{"formula": "Sn2HfS4Se2", "sg": "Cm", "case": "(001) in-plane biaxial strain of +1.2%", "xc": "r²SCAN+D3(BJ)", "lowest optical phonon at the zone centre (negative if imaginary) [cm⁻¹]": 44.56}
{"formula": "SrRhGa", "sg": "P4/nmm", "case": "-1.5% biaxial strain in the (001) plane", "xc": "PBEsol", "lowest optical phonon at the zone centre (negative if imaginary) [cm⁻¹]": 92.58}
{"formula": "SiGe", "sg": "P3m1", "case": "at 3 GPa", "xc": "B3LYP", "lowest optical phonon at the zone centre (negative if imaginary) [cm⁻¹]": 63.93}
{"formula": "SiSnGe2O8", "sg": "Imm2", "xc": "r2SCAN", "lowest optical phonon at the zone centre (negative if imaginary) [cm⁻¹]": 137.7, "mean lattice thermal conductivity at 300 K [W/(m K)]": 19.26, "mean lattice thermal conductivity at 300 K with a single isotope of each element [W/(m K)]": 19.91}
{"formula": "Cd2MnS3", "sg": "P63mc", "case": "+3% biaxial strain in the (11-20) plane, other dimensions held", "xc": "r2SCAN", "remark": "not the ground state", "lowest optical phonon at the zone centre (negative if imaginary) [cm⁻¹]": 28.10}
{"formula": "BiAlSr2O6", "sg": "I4/m", "xc": "PBEsol", "lowest optical phonon at the zone centre (negative if imaginary) [cm⁻¹]": -49.81}
{"formula": "CsKAl2Pb2", "sg": "P4mm", "case": "on the lattice of CsKIn2Pb2", "xc": "HSE06", "lowest optical phonon at the zone centre (negative if imaginary) [cm⁻¹]": 33.71}
{"formula": "ZnHg4SSe4", "sg": "R3m", "case": "in the Cd4ZnSSe4 lattice", "xc": "PBEsol", "lowest optical phonon at the zone centre (negative if imaginary) [cm⁻¹]": 16.66}
{"formula": "HfCs2Br5I", "sg": "I4mm", "case": "uniaxial strain ε = -1% along [110]", "xc": "r2SCAN", "lowest optical phonon at the zone centre (negative if imaginary) [cm⁻¹]": 22.78, "mean electronic relative permittivity": 3.235, "long-wavelength refractive index (mean over directions)": 1.799}
{"formula": "PtTa", "sg": "Pmma", "case": "uniaxial strain ε = -1% along [001]", "xc": "MACE-MPA-0 (machine-learned potential)", "lowest optical phonon at the zone centre (negative if imaginary) [cm⁻¹]": 38.77}
{"formula": "ScBi2SbS6", "sg": "P1", "case": "-2.4% uniaxial strain along [001]", "xc": "PBEsol", "lowest optical phonon at the zone centre (negative if imaginary) [cm⁻¹]": 35.01, "mean electronic relative permittivity": 11.46, "long-wavelength refractive index (mean over directions)": 3.385}
{"formula": "c-trizirconium tetranitride", "sg": "I-43d", "case": "(001) in-plane biaxial strain of -2%", "xc": "Hartree-Fock", "lowest optical phonon at the zone centre (negative if imaginary) [cm⁻¹]": 113.9}
{"formula": "NbTiSc2Ge2", "sg": "P-4m2", "xc": "r2SCAN", "lowest optical phonon at the zone centre (negative if imaginary) [cm⁻¹]": 126.3}
{"formula": "ordered HfS0.5Se1.5", "sg": "P-1", "xc": "rVV10", "lowest optical phonon at the zone centre (negative if imaginary) [cm⁻¹]": 46.64}
{"formula": "Zn2RuLa3", "sg": "P4/mmm", "xc": "PBEsol", "lowest optical phonon at the zone centre (negative if imaginary) [cm⁻¹]": 42.83}
{"formula": "Al8LaMg3", "sg": "P3m1", "xc": "MACE-MPA-0 (machine-learned potential)", "lowest optical phonon at the zone centre (negative if imaginary) [cm⁻¹]": 95.58}
{"formula": "SnCr3Ge2", "sg": "P6/mmm", "xc": "PBEsol", "lowest optical phonon at the zone centre (negative if imaginary) [cm⁻¹]": 78.35}
{"formula": "Zn2CdMgS4", "sg": "Amm2", "xc": "r2SCAN", "lowest optical phonon at the zone centre (negative if imaginary) [cm⁻¹]": 29.39}
{"formula": "Sb2S2Se", "sg": "R-3m", "xc": "r²SCAN+D3(BJ)", "lowest optical phonon at the zone centre (negative if imaginary) [cm⁻¹]": 54.10}
{"formula": "orthorhombic mercury monoxide", "case": "shear strain of +2.25% between the [100] and [001] directions", "xc": "PET-OMAD-S+D3(BJ) (machine-learned potential)", "lowest optical phonon at the zone centre (negative if imaginary) [cm⁻¹]": 38.81}
{"formula": "CaFe2O4-type strontium scandate", "xc": "rigid-ion Morse (force field)", "lowest optical phonon at the zone centre (negative if imaginary) [cm⁻¹]": 93.86}
{"formula": "CoNbTiSi2", "sg": "I-4m2", "xc": "r2SCAN", "lowest optical phonon at the zone centre (negative if imaginary) [cm⁻¹]": 87.77}
{"formula": "BaLa2YRu", "sg": "P4/mmm", "xc": "PBEsol", "lowest optical phonon at the zone centre (negative if imaginary) [cm⁻¹]": 23.22}
{"formula": "Al3La2C", "sg": "Imm2", "xc": "PET-OMAD-S (machine-learned potential)", "lowest optical phonon at the zone centre (negative if imaginary) [cm⁻¹]": -108.3}